Relaxed structures from a DFT study of Zn on Al's site at the Al core of the 90° Shockley partial in AlAs (F-43m)

They can include metastable forms and reference structures, such as a clean host or a free molecule. Learned potentials proposed many of the starting structures, and made any amorphous part.

The defect in the dipole's cell (Al287As288Zn, charge +1), relaxed in r2SCAN:
576
Lattice="19.6482 -19.728 0.0167 22.0094 19.728 -0.0284 0 0 16.0645" pbc="T T T"
As 10.99 -10.27 0.019
As 17.978 -10.27 0.005
Al 20.302 -9.451 0.003
As 20.339 -6.988 0.008
As 27.228 -6.999 0.004
Al 22.658 -6.16 0.004
Al 29.536 -6.214 0.025
Al 8.613 -6.144 0.013
As 8.524 -3.685 0.01
As 22.79 -3.696 0.004
As 29.602 -3.747 0.02
Al 18.209 -2.869 0.003
As 3.495 -0.412 0.015
Al 7.921 0.457 0.035
As 35.478 2.833 0.004
As 21.195 2.875 -0.002
As 14.42 3.028 0.007
Al 23.526 3.714 -0.005
Al 9.879 3.808 -0.007
Al 16.706 3.769 0.013
As 30.653 6.114 0.037
As 16.761 6.208 0.015
As 23.636 6.172 0
Al 12.168 7.002 -0.003
Al 19.059 7.009 0.006
Al 25.966 6.987 0.004
Al 32.99 6.969 0.001
As 12.157 9.436 -0.004
As 19.071 9.459 0.009
As 26 9.451 -0.001
Al 14.461 10.225 0.034
Al 21.372 10.287 -0.003
Al 28.328 10.274 0.009
As 21.328 12.746 -0.01
As 28.3 12.741 -0.01
Al 16.722 13.486 -0.002
Al 23.635 13.57 -0.015
Al 30.636 3.633 0.098
As 14.431 12.669 0.077
Al 31.919 -3.019 0.231
Al 13.991 0.632 0.279
As 32.475 -0.61 0.742
Al 11.687 0.626 1.449
As 34.778 -0.616 1.744
As 12.271 -3.594 1.881
As 28.846 -0.473 1.944
Al 24.366 0.428 1.937
Al 39.332 0.434 1.949
As 22.008 19.308 1.949
As 16.985 -16.842 2.003
Al 19.3 -16.015 2.002
As 19.177 -13.558 2.008
As 26.065 -13.514 1.989
Al 14.481 -12.761 2.015
Al 21.489 -12.738 2.005
As 14.476 -10.278 2.012
As 21.452 -10.278 2.008
As 28.336 -10.264 2.003
Al 30.652 -9.516 2.017
Al 9.829 -9.409 2.032
Al 16.813 -9.448 2.015
Al 23.757 -9.446 2.01
As 30.642 -7.084 2.019
As 16.854 -6.976 2.021
As 23.786 -6.989 2.011
As 9.843 -6.916 2.02
Al 19.193 -6.16 2.016
Al 26.095 -6.183 2.009
Al 12.195 -6.08 1.961
As 5.035 -3.673 2.018
As 19.326 -3.695 2.022
As 26.193 -3.721 2.004
Al 35.149 -3.048 2.016
Al 21.667 -2.86 2.007
Al 28.499 -2.932 2.018
Al 7.36 -2.799 2.047
Al 14.71 -2.822 1.995
As 22.012 -0.409 1.989
Al 4.648 0.424 2.03
Al 17.551 0.413 2.041
As 4.23 2.869 1.987
As 10.985 2.946 1.957
As 17.777 2.872 2.017
As 24.694 2.877 1.994
Al 34.201 3.586 2.016
Al 20.079 3.708 2.014
Al 27.061 3.681 2.003
Al 6.482 3.771 1.967
Al 13.25 3.815 1.992
As 27.142 6.149 2.008
As 34.151 6.082 1.999
As 13.304 6.245 2.018
As 20.183 6.166 2.014
Al 8.709 7.028 1.972
Al 15.614 6.998 2.023
Al 22.492 7.001 2.01
Al 29.487 6.959 2.048
As 15.616 9.439 2.037
As 29.515 9.444 2.018
As 22.524 9.463 2.007
Al 17.913 10.258 2.018
Al 24.841 10.289 2.006
As 17.87 12.711 2.016
As 24.812 12.754 1.996
Al 20.16 13.55 1.999
Al 27.133 13.589 2
As 20.041 16.009 1.981
Al 22.329 16.851 1.973
Al 32.933 -6.305 2.126
As 15.276 -0.424 2.079
As 7.031 -0.344 2.149
As 31.767 2.782 2.153
As 32.889 -3.869 2.267
Al 31.077 0.413 2.477
As 11.821 -0.402 3.718
Al 11.196 -2.774 3.939
As 38.118 -0.423 3.899
Al 27.696 0.416 3.9
Al 35.74 0.419 3.878
As 20.443 -16.852 4.012
Al 22.742 -16.022 4.015
As 15.68 -13.563 4.018
As 22.629 -13.567 4.015
Al 18.008 -12.739 4.015
Al 24.924 -12.735 4.013
As 10.994 -10.282 4.031
As 17.98 -10.276 4.019
As 24.882 -10.285 4.016
Al 20.303 -9.455 4.017
Al 27.183 -9.486 4.013
Al 13.318 -9.408 4.015
As 20.341 -6.993 4.02
As 27.182 -7.048 4.019
As 13.34 -6.917 4.001
Al 29.498 -6.337 4.027
Al 22.657 -6.161 4.017
Al 15.698 -6.126 4.03
Al 8.683 -6.018 4.028
As 29.489 -3.917 4.01
As 36.283 -3.772 4.045
As 15.802 -3.657 4.046
As 22.782 -3.701 4.015
As 8.714 -3.498 4.026
Al 3.79 -2.876 4.013
Al 18.186 -2.853 4.031
Al 25.1 -2.878 4.009
As 3.437 -0.425 3.98
As 25.392 -0.422 3.981
Al 1.119 0.423 3.975
Al 20.917 0.423 4.034
As 28.212 2.839 4.033
As 14.335 2.866 3.977
As 21.213 2.875 4.018
As 35.457 2.86 4.003
As 7.568 3.022 3.99
Al 16.633 3.692 4.016
Al 23.541 3.711 4.007
Al 37.801 3.703 3.978
Al 9.863 3.805 3.971
As 16.727 6.15 4.027
As 9.859 6.245 3.968
As 23.651 6.174 4.013
Al 12.158 7.026 4.018
Al 19.031 6.975 4.02
Al 25.98 7 4.014
Al 32.993 6.956 4.015
As 19.056 9.431 4.02
As 12.151 9.46 4.023
As 26.024 9.472 4.01
Al 21.357 10.269 4.015
Al 28.355 10.315 4.018
As 21.315 12.729 4.007
As 28.361 12.803 4.002
Al 16.722 13.5 4.032
Al 23.621 13.556 4.001
As 23.496 16.014 3.984
Al 18.88 16.851 3.979
As 18.574 -0.41 4.092
Al 14.11 0.395 4.062
Al 30.622 3.626 4.149
As 30.649 6.107 4.079
Al 14.466 10.212 4.051
As 14.448 12.647 4.093
Al 8.054 0.623 4.234
Al 31.7 -3.043 4.27
As 31.185 -0.624 4.804
Al 10.363 0.615 5.381
As 28.873 -0.619 5.78
As 34.809 -0.48 5.92
Al 39.291 0.421 5.921
As 10.987 2.942 5.941
As 21.988 19.311 5.943
As 16.959 -16.852 6.017
Al 19.281 -16.024 6.021
As 19.166 -13.564 6.027
As 26.061 -13.519 6.033
Al 14.516 -12.721 6.029
Al 21.48 -12.745 6.026
As 21.443 -10.285 6.028
As 28.336 -10.266 6.021
As 14.492 -10.249 6.022
Al 23.748 -9.457 6.024
Al 30.646 -9.496 6.047
Al 9.83 -9.413 6.036
Al 16.827 -9.44 6.027
As 16.866 -6.976 6.027
As 23.771 -7.003 6.028
As 9.841 -6.921 6.029
Al 19.202 -6.161 6.029
Al 26.081 -6.214 6.03
Al 12.186 -6.068 6.026
As 26.154 -3.762 6.026
As 5.003 -3.708 6.011
As 19.335 -3.701 6.03
As 12.245 -3.577 6.033
Al 28.463 -3.039 6.007
Al 21.673 -2.865 6.027
Al 35.125 -2.945 6.035
Al 7.313 -2.815 6.008
As 6.736 -0.416 6.023
As 22.024 -0.417 6.04
Al 4.464 0.413 6.024
Al 24.346 0.44 6.011
As 4.216 2.874 6.011
As 17.75 2.865 6.028
As 24.678 2.886 6.024
Al 13.273 3.734 5.988
Al 20.065 3.695 6.021
Al 27.032 3.703 6.02
Al 34.279 3.697 6.047
Al 6.483 3.762 6.019
As 13.294 6.183 6.008
As 20.174 6.156 6.026
As 27.133 6.165 6.028
As 34.2 6.16 6.022
Al 8.71 7.021 5.983
Al 15.597 6.976 6.035
Al 22.487 6.988 6.02
As 22.518 9.449 6.02
As 29.511 9.458 6.032
Al 17.909 10.238 6.029
Al 24.836 10.273 6.017
As 17.875 12.688 6.028
As 24.798 12.734 6.007
Al 20.156 13.55 6.012
Al 27.118 13.563 6.003
As 20.033 16.013 5.991
Al 22.32 16.853 5.988
As 30.64 -7.059 6.055
Al 32.942 -6.297 6.112
Al 14.659 -2.798 6.072
Al 17.377 0.42 6.087
Al 29.475 6.98 6.063
As 15.61 9.421 6.055
As 32.908 -3.857 6.197
As 14.992 -0.352 6.21
As 31.946 2.834 6.172
Al 32.596 0.456 6.486
As 10.197 -0.404 7.675
Al 10.825 -2.785 7.936
Al 27.938 0.421 7.916
Al 35.964 0.398 7.883
Al 9.872 3.791 7.931
As 20.437 -16.854 8.03
Al 22.739 -16.025 8.035
As 15.682 -13.557 8.039
As 22.634 -13.563 8.034
Al 18.009 -12.734 8.039
Al 24.921 -12.699 8.029
As 10.99 -10.27 8.05
As 17.978 -10.27 8.039
As 24.897 -10.251 8.033
Al 20.302 -9.451 8.038
Al 27.208 -9.457 8.032
Al 13.322 -9.423 8.035
As 20.339 -6.988 8.041
As 27.228 -7.002 8.039
As 13.359 -6.944 8.02
Al 22.658 -6.16 8.038
Al 8.608 -6.141 8.035
Al 15.713 -6.148 8.039
As 36.276 -3.797 8.023
As 8.515 -3.686 8.022
As 15.841 -3.689 8.041
As 22.79 -3.696 8.037
Al 3.799 -2.88 8.025
Al 18.204 -2.871 8.043
Al 25.113 -2.864 8.028
As 3.393 -0.435 8.04
As 25.555 -0.418 7.957
As 38.268 -0.434 7.967
Al 1.072 0.414 8.015
Al 7.898 0.41 7.981
Al 20.881 0.423 8.03
As 35.477 2.832 8.038
As 7.63 2.882 7.992
As 21.192 2.873 8.036
As 28.244 2.86 8.006
As 14.408 3.009 8.021
Al 23.523 3.712 8.03
Al 37.803 3.709 8.013
Al 16.692 3.757 8.036
As 9.853 6.226 7.983
As 16.754 6.198 8.043
As 23.634 6.169 8.034
Al 12.161 6.993 8.011
Al 19.052 7.001 8.035
Al 25.964 6.984 8.037
Al 32.991 6.969 8.033
As 12.155 9.43 8.024
As 25.998 9.447 8.03
As 19.065 9.452 8.04
Al 21.365 10.278 8.028
Al 28.326 10.27 8.039
As 21.318 12.737 8.022
As 28.296 12.735 8.019
Al 16.72 13.483 8.03
Al 23.624 13.558 8.015
As 23.5 16.016 7.998
Al 18.883 16.829 8.005
Al 29.536 -6.215 8.057
As 29.603 -3.747 8.052
As 18.552 -0.425 8.056
Al 30.637 3.633 8.13
As 30.653 6.114 8.069
Al 14.458 10.221 8.063
As 14.429 12.667 8.108
Al 31.92 -3.019 8.263
Al 13.963 0.614 8.297
As 32.477 -0.611 8.774
Al 11.609 0.664 9.352
As 34.779 -0.617 9.779
As 12.232 -3.545 9.916
As 10.99 2.978 9.925
As 16.982 -16.844 10.039
Al 19.297 -16.016 10.042
As 19.177 -13.559 10.043
As 26.068 -13.528 10.019
Al 14.48 -12.761 10.049
Al 21.489 -12.739 10.042
As 14.476 -10.277 10.045
As 21.452 -10.279 10.043
As 28.34 -10.281 10.037
Al 30.652 -9.521 10.044
Al 16.813 -9.449 10.049
Al 23.757 -9.448 10.043
As 23.788 -6.991 10.043
As 9.839 -6.915 10.044
Al 26.096 -6.185 10.042
Al 12.18 -6.048 9.996
As 5.003 -3.706 10.043
As 26.195 -3.722 10.036
Al 35.149 -3.049 10.049
Al 21.668 -2.861 10.042
Al 7.323 -2.846 10.047
Al 14.685 -2.829 10.032
As 28.849 -0.474 9.975
As 6.923 -0.425 10.022
As 22.014 -0.411 10.027
Al 4.583 0.399 10.009
Al 24.367 0.428 9.971
Al 39.326 0.432 9.996
As 4.246 2.86 10.015
As 17.757 2.867 10.05
As 24.694 2.876 10.027
Al 34.2 3.586 10.05
Al 20.065 3.702 10.048
Al 27.061 3.68 10.035
Al 6.511 3.753 9.988
Al 13.255 3.828 9.996
As 27.141 6.148 10.041
As 34.151 6.082 10.032
As 20.174 6.16 10.045
As 13.303 6.254 10.039
Al 8.716 7.007 9.998
Al 15.614 6.999 10.05
Al 22.484 6.994 10.042
As 29.515 9.443 10.049
As 22.516 9.454 10.039
Al 17.912 10.256 10.049
Al 24.833 10.276 10.037
As 17.868 12.709 10.048
As 24.797 12.738 10.027
Al 20.157 13.547 10.032
Al 27.116 13.565 10.028
As 20.037 16.006 10.015
Al 22.324 16.847 10.007
As 21.998 19.304 10.009
Al 9.829 -9.408 10.06
As 30.641 -7.087 10.05
As 16.854 -6.978 10.057
Al 19.193 -6.162 10.051
As 19.327 -3.699 10.058
Al 28.501 -2.933 10.051
As 15.2 -0.423 10.14
Al 17.5 0.411 10.094
Al 29.487 6.958 10.08
As 15.615 9.439 10.067
Al 32.932 -6.307 10.157
As 31.767 2.782 10.186
As 32.889 -3.87 10.299
Al 31.079 0.413 10.509
As 11.553 -0.33 11.764
As 38.117 -0.424 11.944
Al 27.7 0.416 11.931
Al 35.739 0.418 11.915
Al 9.905 3.781 11.95
As 20.456 -16.855 12.045
Al 22.759 -16.032 12.043
As 22.636 -13.575 12.047
Al 18.008 -12.741 12.049
Al 24.929 -12.739 12.04
As 24.885 -10.289 12.047
Al 27.188 -9.493 12.044
Al 13.314 -9.404 12.044
As 13.334 -6.909 12.025
Al 22.658 -6.163 12.049
As 29.489 -3.919 12.042
As 22.785 -3.704 12.046
As 8.678 -3.53 12.041
Al 3.794 -2.882 12.044
Al 25.103 -2.879 12.04
Al 11.126 -2.774 11.984
As 3.472 -0.425 12.033
As 25.398 -0.423 12.011
Al 1.142 0.42 12.023
Zn 7.55 0.654 12.039
As 14.304 2.88 12.006
As 21.206 2.873 12.049
As 35.456 2.86 12.037
As 7.628 3.023 12.018
Al 16.62 3.69 12.048
Al 23.537 3.708 12.039
Al 37.8 3.701 12.013
As 9.871 6.222 12.006
As 23.647 6.171 12.045
Al 12.163 7.03 12.043
Al 25.977 6.995 12.046
Al 32.992 6.958 12.047
As 26.019 9.466 12.042
Al 21.355 10.267 12.047
Al 28.35 10.306 12.05
As 21.314 12.727 12.04
As 28.35 12.79 12.032
Al 23.62 13.554 12.033
As 23.498 16.013 12.018
Al 18.881 16.851 12.014
As 15.68 -13.565 12.05
As 10.991 -10.279 12.062
As 17.981 -10.278 12.051
Al 20.303 -9.457 12.05
As 27.184 -7.054 12.05
As 20.343 -6.996 12.052
Al 29.499 -6.339 12.058
Al 15.696 -6.127 12.063
Al 8.671 -6.04 12.053
As 36.284 -3.772 12.079
As 15.796 -3.658 12.077
Al 18.182 -2.857 12.063
As 18.558 -0.412 12.123
Al 13.986 0.421 12.083
Al 20.908 0.421 12.065
As 28.214 2.839 12.065
As 16.719 6.148 12.058
As 30.649 6.108 12.112
Al 19.026 6.972 12.051
As 19.053 9.429 12.052
As 12.151 9.462 12.053
Al 14.468 10.213 12.082
As 14.448 12.647 12.125
Al 16.722 13.5 12.065
Al 30.623 3.627 12.181
Al 31.7 -3.044 12.302
As 31.185 -0.625 12.835
As 28.873 -0.62 13.812
Al 10.918 0.651 13.861
As 16.966 -16.851 14.049
As 14.491 -10.251 14.048
As 5.015 -3.703 14.046
As 12.237 -3.578 14.049
Al 28.464 -3.04 14.039
Al 7.335 -2.843 14.044
As 34.805 -0.481 13.954
Al 4.585 0.406 14.049
Al 24.35 0.44 14.038
Al 39.307 0.423 13.959
As 4.253 2.866 14.035
As 10.996 3.033 14.016
Al 6.513 3.769 14.039
Al 13.322 3.779 14.04
As 13.299 6.215 14.046
Al 8.719 7.013 14.018
Al 24.837 10.275 14.049
As 24.802 12.738 14.04
Al 20.161 13.554 14.045
Al 27.122 13.565 14.036
As 20.041 16.017 14.025
Al 22.33 16.856 14.023
As 22.013 19.314 13.99
Al 19.289 -16.026 14.051
As 19.17 -13.566 14.058
As 26.069 -13.516 14.063
Al 14.515 -12.722 14.059
Al 21.484 -12.747 14.055
As 21.445 -10.287 14.06
As 28.342 -10.273 14.053
Al 23.749 -9.458 14.053
Al 30.649 -9.497 14.08
Al 9.828 -9.414 14.07
Al 16.827 -9.442 14.058
As 30.64 -7.06 14.088
As 16.868 -6.979 14.056
As 23.772 -7.004 14.059
As 9.836 -6.921 14.062
Al 32.942 -6.297 14.145
Al 19.203 -6.163 14.059
Al 26.082 -6.214 14.059
Al 12.182 -6.076 14.053
As 26.155 -3.762 14.057
As 19.338 -3.704 14.057
Al 21.676 -2.866 14.057
Al 35.125 -2.945 14.068
Al 14.653 -2.797 14.099
As 6.922 -0.416 14.08
As 22.03 -0.419 14.062
Al 17.352 0.426 14.106
As 17.739 2.869 14.059
As 24.678 2.886 14.054
Al 20.061 3.696 14.052
Al 27.032 3.703 14.051
Al 34.278 3.697 14.08
As 20.172 6.157 14.058
As 27.132 6.165 14.06
As 34.198 6.161 14.054
Al 15.609 6.988 14.07
Al 22.486 6.989 14.052
Al 29.475 6.979 14.096
As 15.614 9.43 14.089
As 22.519 9.451 14.053
As 29.509 9.458 14.065
Al 17.914 10.243 14.062
As 17.879 12.693 14.061
As 32.907 -3.858 14.23
As 14.937 -0.338 14.213
As 31.945 2.835 14.204
Al 32.593 0.456 14.519
As 10.212 -0.453 15.88
Al 27.938 0.42 15.948
Al 35.963 0.399 15.913
As 13.365 -6.955 16.04
Al 10.859 -2.857 15.995
As 25.554 -0.418 15.988
As 38.266 -0.434 15.995
Al 1.136 0.419 16.042
Al 20.889 0.425 16.047
As 7.634 2.911 16.042
As 28.243 2.859 16.037
Al 37.805 3.709 16.042
As 9.859 6.238 16.03
As 23.521 16.031 16.033
Al 18.885 16.83 16.037
As 20.451 -16.854 16.057
Al 22.752 -16.028 16.055
As 15.682 -13.556 16.069
As 22.639 -13.566 16.062
Al 18.01 -12.734 16.068
Al 24.923 -12.696 16.059
As 24.898 -10.248 16.063
Al 27.208 -9.453 16.06
Al 13.324 -9.431 16.062
Al 15.715 -6.149 16.064
As 36.278 -3.795 16.055
As 15.846 -3.688 16.061
Al 3.825 -2.867 16.063
Al 25.112 -2.864 16.059
As 18.563 -0.424 16.056
